Simulation summary

HISS predicts that F substituting for O in monoclinic hafnium oxide (on the O site with 3 Hf neighbours at a mean 2.08 Å, net spin 1 μB at charge 0 and 0 μB at charge -1) (remark: a lower electronic state was found; such values missed their lab check) has a Franck–Condon shift dFC in charge state 0, from the geometry of charge state -1 of 0.91 eV, an electron–phonon coupling strength (Huang–Rhys factor) in charge state 0, from the geometry of charge state -1 of 26, an effective mode energy in charge state 0, one-dimensional 0/-1 configuration coordinate of 28 meV, a Franck–Condon shift dFC in charge state -1, from the geometry of charge state 0 of 0.66 eV, an electron–phonon coupling strength (Huang–Rhys factor) in charge state -1, from the geometry of charge state 0 of 17 and an effective mode energy in charge state -1, one-dimensional 0/-1 configuration coordinate of 27 meV.